[PBE] C_B(0,0) C_B(1,-1) C_B(1,0) C_N(0,-1) C_N(1,-1) C_N(1,1) defect in hBN under (+1, 0)% strain: ZPL position = 1.737 eV, Huang-Rhys (HR) factor S = 2.08, Stark dipole moment = 13.6 D, triplet excitation energy = 1.40 eV
[r²SCAN] ClV⁺ in 3C-SiC with back C at (−0.28, −0.28, +0.14)% strain: ZPL position = 1.019 eV, Huang-Rhys (HR) factor S = 3.08, linear Stark dipole along the z axis = -1.83 D
[PBE] OV⁰ in 3C-SiC with back C at (−2, −0.9, −2)% strain: ZPL position = 1.334 eV, Huang-Rhys (HR) factor S = 1.55, spontaneous emission lifetime = 27.2 ns